{"formula": "monoclinic zirconia", "case": "(Cl_O + C_O) complex, charge 0, spin 1/2, on the O site with 4 Zr at a mean 2.21 Å and the O site with 3 Zr at a mean 2.09 Å, about C1 symmetry, nucleus: Cl with 3 Zr at 2.43 to 2.58 Å, 1 C at 2.49 Å and 3 O at 2.67 to 2.78 Å, part of the defect, 2.49 Å from the atom with the most spin", "xc": "DFT-HSE06", "remark": "this charge is never the stable one; the isotropic part lacks core polarization; in a test radical the isotropic part was over 25% off the all-electron value", "³⁵Cl isotropic hyperfine coupling constant [MHz]": 67.8, "A_aniso(³⁵Cl) (A∥ = A_iso + 2A_aniso) [MHz]": 15.3}
{"formula": "4H-silicon carbide", "sg": "No. 186", "case": "(N_C + Cl_C) complex, 4H polytype, charge -1, spin 1/2, on the hexagonal site of C and the hexagonal site of C, about C1 symmetry, nucleus: Cl with 2 Si at 2.14 to 2.43 Å, part of the defect, 2.43 Å from the atom with the most spin", "xc": "DFT-HSE06", "remark": "the isotropic part lacks core polarization; in a test radical the isotropic part was over 25% off the all-electron value", "³⁵Cl isotropic hyperfine coupling constant [MHz]": 41.4, "A_aniso(³⁵Cl) (A∥ = A_iso + 2A_aniso) [MHz]": 3.09}